When an O atom (bonded to 4 In; 3.59 Å from the defect) at an O vacancy holding two H (charge +2; as one H on metal and a hydroxyl; the missing O was bonded to 1 In, 1 Ga and 2 Zn; nearest metals Ga at 1.9 Å, Zn at 2.1 Å, Zn at 2.5 Å, In at 2.6 Å and Ga at 3.5 Å) in InGaZnO4 (amorphous, quench rate = 3 K/ps) is calculated with LAK on r2SCAN geometries (remark: such values missed their lab check; a learned potential made the glass; includes a lasting rearrangement of the glass), the NQCC C_Q for ¹⁷O is 1.49 MHz.